DFT results

polar orthorhombic (space group No. 29) HfO₂ co-substituted with Y (6.25% of cation sites) and Gd (6.25% of cation sites) plus compensating O-site vacancies (3.12% of O sites), zero pressure, single Hf₂₈Y₂Gd₂O₆₂ SQS realization, uniform (no nucleation or domain walls) switching through the tetragonal phase / GGA-PBEsol (remark: not checked against measurements) / activation barrier for ferroelectric switching: 38.7 meV per formula unit / ΔE(reversed − initial), same dopant site occupancy: 33.8 meV per formula unit / ½ΔP on switching, c-axis component: 38.2 μC/cm²
polar orthorhombic Hf₀.₅Zr₀.₅O₂ with Ce substituting for 12.5% of the cations, ε = 0% (biaxial), (001) film, Hf₁₄Zr₁₄Ce₄O₆₄ SQS supercell, uniform P reversal, oxygen moving across the cation planes via a Pbcm structure / GGA-PBEsol (remark: not checked against measurements) / activation barrier for ferroelectric switching: 151.5 meV per formula unit / ΔE(reversed − initial), same dopant site occupancy: 0.1 meV per formula unit / ½ΔP on switching, c-axis component: 71.4 μC/cm²
polar orthorhombic (Pca21) ZrO2 with Pr on 6.25% of the cation sites and compensating vacancies on 1.56% of the O sites, stress-free, one quasi-random Zr30Pr2O63 cell, lowest unconstrained path found for polarization reversal in 32 formula units / HSE06 on r2SCAN+rVV10 geometries (remark: not checked against measurements) / activation barrier for ferroelectric switching: 26.6 meV per formula unit
(Sr, Hf)-codoped w-GaN with Sr on 8.33% and Hf on 8.33% of cation sites, zero stress, single Ga₄₀Sr₄Hf₄N₄₈ SQS, homogeneous polarization switching via the nonpolar h-BN-like phase / HSE06 on r2SCAN+rVV10 geometries (remark: not checked against measurements) / activation barrier for ferroelectric switching: 387.2 meV per formula unit
polar orthorhombic (Pca21) HfO2 with La on 6.25% of the cation sites and Ta on 6.25% of the cation sites, (001) film at -2% biaxial strain, one quasi-random Hf28La2Ta2O64 cell, uniform polarization reversal with oxygen crossing the cation planes, through Pbcm / GGA-PBEsol (remark: not checked against measurements) / activation barrier for ferroelectric switching: 135.3 meV per formula unit / ΔE(reversed − initial), same dopant site occupancy: 0.2 meV per formula unit / ½ΔP on switching, c-axis component: 68.0 μC/cm²
(Zn, Hf)-codoped w-AlN with Zn on 8.33% and Hf on 8.33% of cation sites, (0001) thin film, in-plane biaxial strain -2%, one Al₄₀Zn₄Hf₄N₄₈ quasirandom supercell, homogeneous ferroelectric switching along the path through the planar h-BN-like configuration / r²SCAN (remark: not checked against measurements) / activation barrier for ferroelectric switching: 508.8 meV per formula unit / ΔE(reversed − initial), same dopant site occupancy: 4.6 meV per formula unit / ½ΔP on switching, c-axis component: 136.1 μC/cm²
polar orthorhombic (Pca21) HfO2 with Si on 3.12% of the cation sites and Sn on 3.12% of the cation sites, stress-free, one quasi-random Hf30SiSnO64 cell, uniform polarization reversal with oxygen crossing the cation planes, through Pbcm / r2SCAN+rVV10 (remark: not checked against measurements) / activation barrier for ferroelectric switching: 179.9 meV per formula unit / ΔE(reversed − initial), same dopant site occupancy: 1.6 meV per formula unit / ½ΔP on switching, c-axis component: 74.4 μC/cm²
wurtzite AlN with Ti on 8.33% of the cation sites and C on 8.33% of the anion sites, stress-free, one quasi-random Al44Ti4C4N44 cell, lowest unconstrained path found for polarization reversal in 48 formula units / r²SCAN (remark: not checked against measurements) / activation barrier for ferroelectric switching: 80.9 meV per formula unit